DFT results

| compound | case | method | remark | C_Q(¹¹⁵In) [MHz] | electric field gradient asymmetry parameter |
|---|---|---|---|---|---|
| underdense amorphous InGaZnO$_4$ of density 5.24 g/cm³ | In atom (with a share of the trapped electrons; neighbours O at 2.20 and 2.57 Å; nearest metal In at 3.46 Å; 2.91 Å from the defect) at interstitial H (charge -1; as a hydroxyl; nearest metals Zn at 2.4 Å, Zn at 2.4 Å, Ga at 2.6 Å, In at 2.9 Å and In at 3.5 Å) | r2SCAN meta-GGA | such values missed their lab check, which had only other elements; a learned potential made the glass; it may ionize in a larger cell; metals trap two of the electrons, and in HSE06 such forms are almost never as stable as charge +1 | -357 | 0.27 |